DFT results

an orthorhombic HfTe5(010)/tetragonal TiAl3(001) stack was studied in r2SCAN+rVV10, where its work of separation per unit area equals 1.20 J m-2, its shortest film–substrate distance equals 2.54 Å and its work function of HfTe5 minus that of TiAl3 equals 0.14 eV.

Within r2SCAN+rVV10 with HSE06 band edges, an orthorhombic Cu2SnTe3(010) contact on orthorhombic AlInN2(100) [wurtzite (11-20)] (remark: this method failed a lab check: a barrier's change between two metals on one substrate) is found to have a Schottky barrier Φn of 0.66 eV and a Schottky barrier Φp of 1.85 eV.